Calculated properties

- SrCaLa2In4 (R-3m), Ag substituting for In (14-fold site), 1 in 16: r2SCAN substitution energy E_sub 0.56 eV
- monoclinic zirconium dioxide (#14), calcium incorporated on the zirconium sublattice, 1 of 8 replaced: mBEEF (remark: doubtful: it includes the strain energy of another functional's geometry) substitution energy E_sub 6.68 eV
- delta′-niobium mononitride (#194), platinum incorporated on the niobium sublattice, 1 of 18 replaced: r2SCAN+D3(BJ)-ATM substitution energy E_sub 5.48 eV
- Sn4SeTe3 (Cmmm), As substituting for Se, 1 in 4: PBEsol (remark: doubtful) substitution energy E_sub 0.85 eV